Simulation summary

crystal & symmetry & theory & remark & formation energy from the elements [eV atom⁻¹] & experiment \\
\hline
calcium titanate & R-3 & MACE-MPA-0 (machine-learned potential) & - & -3.28 & CaTiO3 (Pnma): formation enthalpy = -1660.6 kJ/mol (298 K) \\
Ba$_4$N$_2$FCl & R-3m & DFT (r2SCAN) & - & -1.78 & - \\
VFeInBr$_6$ & P312 & SevenNet-l3i5 (machine-learned potential) & not the ground state & -0.77 & - \\
Ni$_4$Ti & I4/m & DFT (PBEsol) & - & -0.32 & - \\
V2Ru3Ir3 & P-6m2 & OFR2 & doubtful: it includes the strain energy of another functional's geometry & -0.34 & - \\
Cu2MgTiS2Se2 & Fmm2 & PET-OMat-S+D3(BJ) (machine-learned potential) & - & -0.80 & - \\
WV3N4 & P3m1 & PET-OMat-S (machine-learned potential) & - & -0.69 & - \\
Zn$_2$SiGePAs$_3$ & P1 & DFT (r2SCAN) & - & -0.28 & - \\
Ga$_2$CuAgS$_2$Te$_2$ & C2 & hybrid DFT (HSE06) & - & -0.49 & - \\
NiCuRu$_2$ & P4mm & SCAN & - & 0.17 & - \\
PN$_2$F$_5$ & P1 & DFT-LDA & doubtful: it includes the strain energy of another functional's geometry & -2.16 & - \\
Ti2RhPtGa2 & P-6m2 & DFT-LDA & - & -0.83 & - \\